Simulation summary

PBE+D3(BJ) gives a freestanding sheet of NbSTe (space group R3m, no. 160) (1L) a density of states N(E) averaged over approximately E$_F$ ± 0.2 eV of 1.130 states/eV per atom. PBE gives the (010) surface of Ni2GeSi (space group Pmc21) (5.8 Å film) a density of states N(E) averaged over approximately E$_F$ ± 0.2 eV of 0.649 states/eV per atom. rSCAN predicts that 4H-Ag (space group P63/mmc) has a density of states N(E) averaged over approximately E$_F$ ± 0.2 eV of 0.260 states/eV per atom and a mean Fermi velocity ⟨v$_F$⟩ of 14.25 10⁵ m/s. r²SCAN predicts that the (0001) surface of D019 Fe3Ga (space group P63/mmc) (8.2 Å film) has a density of states N(E) averaged over approximately E$_F$ ± 0.2 eV of 0.721 states/eV per atom, a spin polarisation near the Fermi level of -45.79 % and a largest on-site spin moment of 2.753 Bohr magnetons. PBEsol predicts that a thin film exposing the (0001) face of RbSn$_3$ (about 8 Å thick, with lithium in place of the outermost rubidium) has a density of states N(E) averaged over approximately E$_F$ ± 0.2 eV of 0.355 states/eV per atom. PBEsol gives the (1 0 0) surface of Ba$_3$Al$_2$Si$_2$ (space group Immm, no. 71) (10.6-Å-thick slab) a density of states N(E) averaged over approximately E$_F$ ± 0.2 eV of 0.922 states/eV per atom. PBE predicts that the (001) surface of W2Mo (space group Fmmm) (6.7 Å film) has a density of states N(E) averaged over approximately E$_F$ ± 0.2 eV of 0.894 states/eV per atom. r2SCAN+D3(BJ)-ATM predicts that ThCu$_2$Si$_2$ (space group I4/mmm, no. 139) has a density of states N(E) averaged over approximately E$_F$ ± 0.2 eV of 0.272 states/eV per atom. vdW-DF2 gives InSbTe$_3$ (space group R3m, no. 160) (remark: doubtful) a density of states N(E) averaged over approximately E$_F$ ± 0.2 eV of 0.165 states/eV per atom. PBE gives the (1 1 0) surface of beta-Sn (space group I4$_1$/amd, no. 141) (6.2-Å-thick slab) a density of states N(E) averaged over approximately E$_F$ ± 0.2 eV of 0.947 states/eV per atom. LDA predicts that the (10-10) surface of MnNiS$_2$ (space group R-3m, no. 166) (4.8-Å-thick slab) has a density of states N(E) averaged over approximately E$_F$ ± 0.2 eV of 0.725 states/eV per atom, a spin polarisation near the Fermi level of -2.08 % and a largest on-site spin moment of 2.898 Bohr magnetons. PBE predicts that Pd2GeSi (space group Pmn21) has a density of states N(E) averaged over approximately E$_F$ ± 0.2 eV of 0.241 states/eV per atom.